YTaFe4 (space group F-43m)
functional: r2SCAN meta-GGA
remark: metallic, and in good metals electrons carry most of the heat
B/G ratio: 1.78
speed of longitudinal sound waves: 5.01 km s⁻¹
shear wave velocity: 2.84 km s⁻¹
average sound speed v_avg: 3.16 km s⁻¹
Debye temperature: 381 K
lower limit of lattice thermal conductivity: 0.98 W/m-K